First-principles data

Compound; Symmetry; System; Functional; Calculated band gap [eV]; experiment
monoclinic tetraphosphorus tetrasulfide; P2₁/c, No. 14; start: r²SCAN; GW (G0W0@r2SCAN); 3.20; -
ZrTi7O16; Immm; -; r2SCANh; 3.18; -
monoclinic Y₃Ag₄Sb(SO₄)₈; Cm, No. 8; nonmagnetic calculation; r2SCANh; 4.94; -
tetragonal ordered BeTe₀.₆Se₀.₄; I4̄m2, No. 119; -; r2SCAN+rVV10; 2.25; -
rhombohedral V₁₅Si₈O₅₂(AsO₄); R3, No. 146; -; r²SCAN; 2.79; -
ferruccite (sodium tetrafluoroborate); -; -; GW (G0W0@r2SCAN); 14.14; -
monoclinic NiC₈O₂N₆H₁₂S₂; P2₁/c, No. 14; -; r2SCAN+rVV10; 3.19; -
Ga4SbAs3; P-43m; -; HSE06; 0.83; GaAs0.75Sb0.25 (alloy, F-43m): band gap = 1.08 eV (film, 300 K, photoemission)